Computed values

* LiPbAs in P4/nmm, no. 129: r²SCAN volume 22.1 Å³/atom